Computed values

Q: What does optB88-vdW//rev-vdW-DF2 give for the reaction CH3CH2OH* → CH3CHOH* + H* on Ir(111) precovered with 2.9 CH2CHCH2 per nm² (1.03 nm² cell) (remark: the same calculation in rev-vdW-DF2 missed its lab check on clean surfaces' barriers; it binds differently on the clean surface)?
A: The transition-state destabilisation relative to the clean surface, both energies referenced to the gas (positive = less stable) is 0.47 eV.

Q: What does r²SCAN+rVV10//rev-vdW-DF2 give for NbCl5* → NbCl4* + Cl* on Nb-precovered, Si-terminated NbSi2(10-12) (16.9 Nb/nm²) (periodic surface cell of 1.53 square nanometres) (remark: the same calculation in rev-vdW-DF2 missed its lab check on clean surfaces' barriers; the surface itself rearranges; counts from the reactant's rearranged layer; the top may be too high, as its layer is in a higher form than the reactant's; the layer is metastable; only an estimate, as no saddle converged; the clean surface's value is doubtful; the top lies below the separated reactants or products)?
A: The transition-state destabilisation relative to the clean surface, both energies referenced to the gas (positive = less stable) is -4.75 eV.

Q: What does RPBE//rev-vdW-DF2 give for *Co(CO)4 → *Co(CO)3 + *CO on CoSi(100) (Co/Si-terminated, Si precoverage 13.7 nm⁻²) (periodic surface cell of 1.17 square nanometres) (remark: the saddle has no imaginary mode on a rigid slab; the surface itself rearranges; the clean surface's value is doubtful)?
A: The transition-state destabilisation relative to the clean surface, both energies referenced to the gas (positive = less stable) is 0.84 eV.

Task: estimate the rev-vdW-DF2 result for the reaction Rh(C2H4)2(acac)* + O* → Rh(CH3C(O)CHC(CH2)O)(C2H4)2* + OH* on Rh(211) precovered with 7.9 O per nm² (1.78 nm² cell, acac: acetylacetonate) (remark: this method missed its lab check on clean surfaces' barriers; the barrier may be too high, as the path starts above the reactants' lowest state; it binds differently on the clean surface; the clean surface's cell may differ in width).
Answer: transition-state destabilisation relative to the clean surface, both energies referenced to the gas (positive = less stable) 2.52 eV

Q: What does rev-vdW-DF2 give for the reaction SiH3Cl* → SiH3* + Cl* on Si-terminated C54-TiSi2(111) precovered with 1.7 C6H6 per nm² (1.82 nm² cell) (remark: this method missed its lab check on clean surfaces' barriers; only an estimate, as no saddle converged; the clean surface's value is doubtful; the clean surface's cell may differ in width)?
A: The transition-state destabilisation relative to the clean surface, both energies referenced to the gas (positive = less stable) is -0.31 eV.

Q: What does r²SCAN+rVV10//rev-vdW-DF2 give for the reaction Mo(PhMe)2* + O* → Mo(cyclo[C(CH2)CHCHCHCHCH])(PhMe)* + OH* on Mo(110) precovered with 9.1 O per nm² (periodic surface cell of 1.75 square nanometres) (remark: the same calculation in rev-vdW-DF2 missed its lab check on clean surfaces' barriers; the barrier may be too high, as the path starts above the reactants' lowest state; it binds differently on the clean surface; the clean surface's cell may differ in width)?
A: The transition-state destabilisation relative to the clean surface, both energies referenced to the gas (positive = less stable) is 1.48 eV.

Task: estimate the optB88-vdW//rev-vdW-DF2 result for the reaction HCl* → Cl* + H* on Ni-terminated δ-Ni2Si(100) (axes b < a < c) precovered with 2.9 PF3 per nm² (periodic surface cell of 1.05 square nanometres) (remark: the same calculation in rev-vdW-DF2 missed its lab check on clean surfaces' barriers; the clean surface's value is doubtful).
Answer: transition-state destabilisation relative to the clean surface, both energies referenced to the gas (positive = less stable) -0.01 eV

Task: estimate the r²SCAN+rVV10//rev-vdW-DF2 result for CH3CH2I(ads) → CH2CH2I(ads) + H(ads) on MeCp-covered Ru(0001) (1.9 MeCp/nm²) (periodic surface cell of 1.59 square nanometres) (remark: the same calculation in rev-vdW-DF2 missed its lab check on clean surfaces' barriers; the saddle is mainly another motion than the bond's breaking; the clean surface's cell may differ in width; the clean surface's value is doubtful; further bonds break past the saddle).
Answer: transition-state destabilisation relative to the clean surface, both energies referenced to the gas (positive = less stable) 0.20 eV